1. baddeleyite-type HfO2, Cu-on-Hf substitution, total magnetization (μB): 1 for q = 0, 2 for q = -1, metastable minimum for q = 0: r2SCAN (remark: the same atoms are lower as another defect; may be a broken-symmetry spin state; the spin is unsure; such values missed their lab check) effective harmonic phonon energy of the q = 0 potential energy curve in the 0/-1 configuration coordinate diagram 21 meV, Franck–Condon energy EFC in final charge state -1, from the ground-state geometry of initial charge state 0 0.83 eV, S (q = -1, from the q = 0 geometry) 21, effective harmonic phonon energy of the q = -1 potential energy curve in the 0/-1 configuration coordinate diagram 31 meV, free-to-bound emission linewidth at 0 K (electron capture in charge state 0) 0.51 eV
2. β-Si3N4, Pd-on-Si substitution, net magnetization 1 μB (q = +1), 2 μB (q = 0): r2SCAN (remark: the spin is unsure; such values missed their lab check) effective harmonic phonon energy of the q = +1 potential energy curve in the +1/0 configuration coordinate diagram 27 meV, Franck–Condon energy EFC in final charge state 0, from the ground-state geometry of initial charge state +1 0.55 eV, S (q = 0, from the q = +1 geometry) 13, effective harmonic phonon energy of the q = 0 potential energy curve in the +1/0 configuration coordinate diagram 31 meV, free-to-bound emission linewidth at 0 K (electron capture in charge state +1) 0.43 eV
3. alpha-quartz SiO2 [P3221], Mg-on-Si substitution, net magnetization 1 μB (q = +1), 0 μB (q = 0): r2SCAN (remark: it has rearranged away from the named sites; the same atoms are lower as another defect; the spin is unsure; such values missed their lab check) effective harmonic phonon energy of the q = +1 potential energy curve in the +1/0 configuration coordinate diagram 27 meV, Franck–Condon energy EFC in final charge state 0, from the ground-state geometry of initial charge state +1 0.91 eV, S (q = 0, from the q = +1 geometry) 23, effective harmonic phonon energy of the q = 0 potential energy curve in the +1/0 configuration coordinate diagram 28 meV, free-to-bound emission linewidth at 0 K (electron capture in charge state +1) 0.57 eV
4. α-Al2O3 [R-3c], Ca-on-Al substitution, net magnetization 3 μB (q = +2), 2 μB (q = +1): r2SCAN (remark: the spin is unsure; one charge would lose its carrier to a band; such values missed their lab check) effective harmonic phonon energy of the q = +2 potential energy curve in the +2/+1 configuration coordinate diagram 38 meV, Franck–Condon energy EFC in final charge state +1, from the ground-state geometry of initial charge state +2 0.58 eV, S (q = +1, from the q = +2 geometry) 6.9, effective harmonic phonon energy of the q = +1 potential energy curve in the +2/+1 configuration coordinate diagram 56 meV, free-to-bound emission linewidth at 0 K (electron capture in charge state +2) 0.50 eV